{"compound": "Ge5 Si7 Sn4", "space_group": "#156", "system": "neutral vacancy on the Ge sublattice (site 5 of 5), 48-atom supercell", "method": "r2SCAN meta-GGA", "remark": "doubtful: the moment doesn't fit the electron count, so bands are partly filled on this k-mesh", "total spin moment per cell [μ_B]": 0.887, "maximum atom-resolved spin moment [μ_B]": 0.198}
{"compound": "Cl1 Sb1 Se1", "space_group": "#166", "system": "2D slab, 5-layer-thick film", "method": "HSE06+D3", "energy of cleavage [J m⁻²]": 0.18}
{"compound": "As1 Bi1 F2 Sr2 Zn2", "space_group": "#74", "method": "HSE06 hybrid DFT", "computed energy band gap [eV]": 0.98}
{"compound": "Co1 Ir2 Ni1 Sc4", "space_group": "#12", "method": "HSE06 hybrid DFT", "computed energy band gap [eV]": 0.00}